First-principles data

r2SCAN+rVV10 predicts that the etch step (*Si)3Si• + IF5(g) → (*Si)3SiF + IF4(g) (the dangling bond taking F from IF5) on Si(111) surface with each topmost Si atom bonded to one H atom (periodic slab with a lateral area of 1.15 nm²) has a bond length d_Si–F in the product for the bond formed in the reaction of 1.62 Å.
r2SCAN+rVV10 gives the etch step (*NH)2(*O)SiF + CH3F(g) → (*NH)2SiF2 + *OCH3 (CH3F breaking the Si-O back bond; NH in place of two of the site's O neighbours) on α-cristobalite SiO2(101) with 4.9 single silanols per nm² (1.63 nm² cell) a bond length d_Si–F in the product for the bond formed in the reaction of 1.59 Å and a bond length d_O–C in the product for the bond formed in the reaction of 1.44 Å.